SrCaV2O6 (Pmc21) was studied in PBEsol+U, where its static dielectric constant equals 58.5.
Within r²SCAN, rhombohedral calcium bismuth zirconium oxide CaBi$_2$ZrO$_6$ (R3) is found to have a static dielectric constant of 31.5.
Within r²SCAN, cubic aurous sulfide (Pn$\bar{3}$m) is found to have a static dielectric constant of 6.9.
Within r2SCAN and r2SCAN+rVV10, orthorhombic HgBeTe2 (mercury beryllium telluride) (Pna21) is found to have a static dielectric constant of 13.6.
Within r2SCAN+U and HSE06, rhombohedral barium nickel cobalt oxide BaNiCo$_3$O$_8$ (R$\bar{3}$m) is found to have a static dielectric constant of 14.5.
Within r²SCAN, orthorhombic Cu$_3$PSe$_2$S$_2$ (Pmn2$_1$) is found to have a static dielectric constant of 11.6.
trigonal Ba$_6$PtRu$_2$O$_{12}$Cl$_2$ (P$\bar{3}$m1) was studied in r2SCAN and HSE06, where its static dielectric constant equals 14.0.
Within r2SCAN and r2SCAN+rVV10, tetragonal potassium lithium telluride KLiTe (P4/nmm) is found to have a static dielectric constant of 7.6.
tetragonal BaCu$_4$TiO(PO$_4$)$_4$ (P42$_1$2) was studied in r2SCAN and HSE06, where its static dielectric constant equals 7.8.
Within r²SCAN, La3SbO3 (C2/m) is found to have a static dielectric constant of 27.2.
Within r²SCAN, orthorhombic In$_2$SiO$_5$ (Pnnm) is found to have a static dielectric constant of 7.3.
β-pentalithium aluminate was studied in r²SCAN, where its static dielectric constant equals 7.0.
Bi2SiO5 (C2/c) was studied in r²SCAN, where its static dielectric constant equals 36.1. Measurements on Bi2SiO5 (orthorhombic, Cmc21) find a static permittivity of 30.
Within r2SCAN+U and HSE06, PrCrTeO6 (P-31c) is found to have a static dielectric constant of 12.9.
Within r²SCAN, tetragonal rubidium tetrafluoroaluminate (P4/mbm) is found to have a static dielectric constant of 6.3.
Within r²SCAN, SrGeOS (Pbcm) is found to have a static dielectric constant of 9.8.
Within r²SCAN, cubic yttrium rhodium telluride YRhTe (F$\bar{4}$3m) is found to have a static dielectric constant of 19.0.
hexagonal strontium silver phosphide SrAgP (P6$_3$/mmc) was studied in r²SCAN, where its static dielectric constant equals 21.4.
rhombohedral strontium lanthanum oxide Sr$_3$La$_4$O$_9$ (R3) was studied in r²SCAN, where its static dielectric constant equals 36.4.
Within r²SCAN, monoclinic zinc titanium niobium oxide ZnTiNb$_2$O$_8$ (P2) is found to have a static dielectric constant of 101.0.
Within r²SCAN, orthorhombic Mg$_3$Se$_2$S (Immm) is found to have a static dielectric constant of 17.2.
Within r2SCAN and r2SCAN+rVV10, CsC4O3SF9 (P21) is found to have a static dielectric constant of 3.0.
orthorhombic magnesium cadmium selenide MgCd$_2$Se$_3$ (Imm2) was studied in r2SCAN and r2SCAN+rVV10, where its static dielectric constant equals 8.5.
Within r²SCAN, orthorhombic potassium barium vanadium oxide KBaVO$_4$ (Pnma) (remark: has imaginary modes) is found to have a static dielectric constant of 11.2.